Simulation summary

Compound & Space group & Case & Method & Result \\
\hline
FeCo4Al & P3m1 & (11-20) surface & DFT-r2SCAN & surface energy 2.36 J/m² \\
Ga2Al4O9 & P-3c1, trigonal & - & DFT-HSE06 & calculated least direct gap 6.68 eV; calculated band gap with spin-orbit coupling 6.62 eV \\
P4O7Se & P-1 & (01-1) surface & r2SCAN+D4 & surface energy 0.11 J/m² \\
LiC3H2N7·H2O & P-1, triclinic & - & r2SCAN+rVV10 & bulk modulus 33 GPa \\